DFT results

methylated amorphous SiO2 with 2.8 × 10¹⁴ Si-CH3/cm² and 1.4 × 10¹⁴ OH/cm² (SiOCH model), reaction O-H* + Ir(MeCp)(chd) → O-Ir(chd)* + MeCpH (Ir(MeCp)(chd) = (1,3-cyclohexadiene)(methylcyclopentadienyl)iridium) at a full inhibitor layer of (dimethylamino)trimethylsilane (bound by SiMe3(NMe2) + H* → SiC3H9* + C2H7N; 0.7 per nm²), 1.45 nm² cell, gas at 10 Pa / transition-state theory on r²SCAN+rVV10 (remark: not checked against measurements; one patch of a glass that a learned potential made; the slab may have a lower form; with estimated vibrations) / log10 of the desorption rate constant of the gaseous product in s⁻¹ at 250 °C: 7.4 / base-10 logarithm of the reactive sticking coefficient, 250 °C: -17.0
clean Ru(0001) surface, reaction Ir(MeCp)(chd) → Ir(chd)* + MeCp* (Ir(MeCp)(chd) = (1,3-cyclohexadiene)(methylcyclopentadienyl)iridium), 1.01 nm² cell, gas at 10 Pa / transition-state theory on r²SCAN+rVV10 (remark: this method missed its lab check on sticking probabilities; a higher saddle may lie on the way; crowded by its periodic images) / log10(k_rev/s⁻¹) at 250 °C: 4.4 / base-10 logarithm of the reactive sticking coefficient, 250 °C: 0.0
amorphous HfO2 with 6.7 OH/nm², trichloro(cyclopentadienyl)hafnium adsorbed on a full inhibitor layer of aniline (bound by aniline + OH* → C6H6N* + H2O; 4.2 per nm²), less one molecule per cell,, 1.19 nm² cell / transition-state theory on HSE06-D3(BJ)//r²SCAN+rVV10 (remark: not checked against measurements; one patch of a glass that a learned potential made; with estimated vibrations) / k_B T² d ln k_des/dT for molecular desorption at 250 °C: 0.81 eV / log10 of the molecular desorption rate constant in s⁻¹ at 150 °C: 8.0 / log10 of the molecular desorption rate constant in s⁻¹ at 250 °C: 9.9 / log10 of the molecular desorption rate constant in s⁻¹ at 350 °C: 11.2
bare TiN(100), reaction WCl5 → WCl4* + Cl* at a full inhibitor layer of aniline (bound by aniline → C6H6N* + ½ H2; 4.5 per nm²), 1.78 nm² cell, gas at 10 Pa / transition-state theory on optB88-vdW//r²SCAN+rVV10 (remark: not checked against measurements; from a constrained structure, not a true saddle; the top may be a constrained point on the way into the layer; with estimated vibrations) / log10(k_rev/s⁻¹) at 400 °C: 6.3
(2×1)-O/W(110) with 1/2 ML of O at 3-fold sites, reaction C3H9Si* → CH3* + C2H6Si* at a full inhibitor layer of (dimethylamino)trimethylsilane (bound by SiMe3(NMe2) → SiC3H9* + C2H6N*; 1.2 per nm²), 1.70 nm² cell / transition-state theory on rev-vdW-DF2//r²SCAN+rVV10 (remark: r2SCAN+rVV10 missed its lab check on layers' densities and losses; with estimated vibrations) / Arrhenius E_a,fwd at 250 °C: 1.76 eV / base-10 logarithm of the forward rate constant in s⁻¹ at 250 °C: -4.0 / log10(forward TOF / s⁻¹) at 250 °C, without the back reaction: -4.0